Simulation summary

C2H2 adsorbed on Rh(111) precovered with 6.0 CO per nm², 1.01 nm² cell; rev-vdW-DF2; shortest C-Rh distance (adsorbate C, surface Rh) 2.00 Å; d(C–H) in the adsorbate 1.10 Å; intra-adsorbate C–C bond length 1.38 Å